Computed values

gaseous ScOBr⁺, doublet, cation of: bromooxoscandium
functional: ωB97X-D3(BJ)
net atomic charge of scandium in the Hirshfeld scheme: 1.16 e
net atomic charge of oxygen in the Hirshfeld scheme: -0.34 e
net atomic charge of bromine in the Hirshfeld scheme: 0.18 e
net Hirshfeld spin population at the Sc site: -0.02
net Hirshfeld spin population at the O site: 0.39
net Hirshfeld spin population at the Br site: 0.63